Simulation summary

[HSE06 on r²SCAN geometries] amorphous phase of In-Ga-Zn-O with 2:1:2 cation stoichiometry, Ga atom (bonded to 4 O; to 5 O without the defect; 2.93 Å from the defect) at interstitial H (charge +1; as a hydroxyl; nearest metals In at 2.5 Å, Ga at 2.7 Å, In at 2.7 Å, In at 2.9 Å and Ga at 2.9 Å) (remark: such values missed their lab check; a learned potential made the glass): quadrupole coupling C_Q of ⁷¹Ga = -24.0 MHz
[HSE06 on r²SCAN geometries] amorphous In-Ga-Zn oxide (In:Ga:Zn = 1:3:6), Ga atom (with a share of the trapped electrons; neighbours O at 1.79, 1.85, 1.87 and 1.93 Å; nearest metal In at 3.05 Å; 2.28 Å from the defect) at an O vacancy (charge 0; the missing O was bonded to 2 In, 1 Ga and 1 Zn; nearest metals Zn at 1.8 Å, In at 1.8 Å, Ga at 2.3 Å, In at 2.6 Å and Zn at 3.3 Å) (remark: such values missed their lab check; a learned potential made the glass; it may ionize in a larger cell): quadrupole coupling C_Q of ⁷¹Ga = 32.8 MHz, field-gradient asymmetry η = 0.44
[r2SCAN] amorphous InGaZnO4 quenched at 3 K/ps, Ga atom (bonded to 4 O at 1.81 to 1.97 Å) (the higher in coupling of 2 such), quenched, defect-free, sample ID 2 (remark: such values missed their lab check; a learned potential made the glass): quadrupole coupling C_Q of ⁷¹Ga = 26.0 MHz, field-gradient asymmetry η = 0.75
[r2SCAN] amorphous In-Ga-Zn oxide (In:Ga:Zn = 1:2:1), Ga atom (bonded to 4 O; 3.70 Å from the defect) at interstitial H (charge -1; as a hydroxyl; nearest metals Ga at 2.4 Å, Zn at 2.5 Å, Zn at 2.5 Å, In at 2.6 Å and Ga at 2.8 Å) (remark: such values missed their lab check; a learned potential made the glass; metals trap two of the electrons, and in HSE06 such forms are almost never as stable as charge +1): quadrupole coupling C_Q of ⁷¹Ga = -16.1 MHz, field-gradient asymmetry η = 0.64
[LAK on r²SCAN geometries] amorphous phase of In-Ga-Zn-O with 4:2:3 cation stoichiometry, Ga atom (bonded to 4 O; to 5 O without the defect; 2.27 Å from the defect) at an O vacancy (charge +2; the missing O was bonded to 2 In and 2 Ga; nearest metals Ga at 2.3 Å, In at 2.3 Å, Ga at 2.6 Å, In at 2.6 Å and In at 3.4 Å) (remark: such values missed their lab check; a learned potential made the glass; the sign means little, as η is near 1): quadrupole coupling C_Q of ⁷¹Ga = 9.6 MHz
[r²SCAN with semicore states] In-Ga-O in the amorphous phase (In:Ga at. ratio 1:1), Ga atom (bonded to 5 O at 1.88 to 2.09 Å) (the higher in coupling of 2 such), quenched, defect-free, sample ID 1 (remark: such values missed their lab check; a learned potential made the glass): quadrupole coupling C_Q of ⁷¹Ga = -8.0 MHz
[HSE06 on r²SCAN geometries] amorphous phase of In-Ga-Zn-O with 1:3:2 cation stoichiometry, Ga atom (bonded to 4 O at 1.79 to 1.91 Å), quenched, defect-free, sample ID 5 (remark: such values missed their lab check; a learned potential made the glass): quadrupole coupling C_Q of ⁷¹Ga = 23.4 MHz
[r2SCAN] amorphous In-Ga-Zn oxide (In:Ga:Zn = 2:2:1), Ga atom (bonded to 4 O at 1.83 to 1.88 Å) (the lower in coupling of 2 such), defect-free, quenched sample 1 (remark: such values missed their lab check; a learned potential made the glass): quadrupole coupling C_Q of ⁷¹Ga = -18.2 MHz, field-gradient asymmetry η = 0.61
[LAK on r²SCAN geometries] amorphous phase of In-Ga-Zn-O with 1:1:4 cation stoichiometry, Ga atom (bonded to 4 O; 3.42 Å from the defect) at an O vacancy (charge +2; the missing O was bonded to 1 In, 1 Ga and 2 Zn; nearest metals Zn at 1.7 Å, Zn at 2.1 Å, Ga at 2.3 Å, In at 2.7 Å and Zn at 3.1 Å) (remark: such values missed their lab check; a learned potential made the glass; the sign means little, as η is near 1): quadrupole coupling C_Q of ⁷¹Ga = -18.2 MHz
[r2SCAN] am-Ga2O3, Ga atom (bonded to 6 O; to 5 O without the defect; 3.87 Å from the defect) at an O vacancy holding one H (charge +1; as H on metal; the missing O was bonded to 3 Ga; nearest metals Ga at 1.7 Å, Ga at 2.0 Å, Ga at 2.0 Å, Ga at 2.9 Å and Ga at 3.1 Å) (remark: such values missed their lab check; a learned potential made the glass): quadrupole coupling C_Q of ⁷¹Ga = 26.6 MHz, field-gradient asymmetry η = 0.60
[LAK on r²SCAN geometries] In-Ga-O in the amorphous phase (In:Ga at. ratio 1:2), Ga atom (bonded to 4 O; 3.97 Å from the defect) at an O vacancy (charge +2; the missing O was bonded to 2 In and 2 Ga; nearest metals In at 2.1 Å, Ga at 2.4 Å, Ga at 2.5 Å, In at 2.5 Å and Ga at 3.6 Å) (remark: such values missed their lab check; a learned potential made the glass): quadrupole coupling C_Q of ⁷¹Ga = 18.9 MHz
[r2SCAN] amorphous phase of In-Ga-Zn-O with 4:1:1 cation stoichiometry, Ga atom (bonded to 5 O at 1.83 to 2.08 Å), quenched, defect-free, sample ID 3 (remark: such values missed their lab check; a learned potential made the glass): quadrupole coupling C_Q of ⁷¹Ga = 13.0 MHz, field-gradient asymmetry η = 0.48